Compound; Case; Method; Remark; Result
wz-AlN:Mg,Ge with 4.17% Mg and 4.17% Ge as percentages of all cation sites; 0 GPa, one Al44Mg2Ge2N48 quasirandom supercell, spatially uniform +P to −P switching through P6_3/mmc; PBEsol; "the same calculation in r2SCAN+rVV10 missed its lab check; real films switch at far lower fields"; "intrinsic E_c from the steepest slope of the path (forward) 28.3 MV/cm; ideal coercive field from the steepest point of the switching energy profile, backward 28.3 MV/cm"
EtOH adsorbed on GaN(0001), with three Cl for every four top Ga atoms; adsorbed as the whole molecule, 0.95 per square nanometre; ωB97M-V//r2SCAN+rVV10; "not checked against measurements; the slab has an unscreened polarization field; a bond of the surface opens"; adsorption energy, negative when adsorption is favourable -0.89 eV
Ta(110) + 3.3 F nm⁻² (terrace); etch step *TaF3 + *F → TaF4(g) (the Ta is an adatom, and takes F from the terrace), 1.23 nm² surface cell; r2SCAN+rVV10; "not checked against measurements; the initial surface has a lower form"; "reaction energy excluding product desorption 0.08 eV; reaction energy to the most stable adsorbed product state found -0.19 eV"
amorphous AlOF; ligand transfer F* + Ga(CH3)3 → CH3* + GaF(CH3)2, which hands CH3 to a top Al atom (originally bonded to 4 F and 2 O), 1.39 nm² surface cell; rev-vdW-DF2//r2SCAN+rVV10; "not checked against measurements; one site of one small amorphous model; the starting site has a lower form"; "adsorption energy before reaction (negative if bound) -0.65 eV; reaction energy before product desorption, relative to the separated reactants -0.06 eV"